Calculated properties

Calculations on IrRu3O8 [Cmmm] with PBEsol yield an E_form of -1.08 eV per atom.
With LDA, we obtain for Ga3N2P [Imm2] an E_form of -0.51 eV per atom.
With PET-OMat-S (machine-learned potential), we obtain for monoclinic Ga3In3N4As2 [Cm] an E_form of 0.01 eV per atom.
Calculations on orthorhombic NbTaN2 [Pmm2] with PBEsol yield an E_form of -1.35 eV per atom.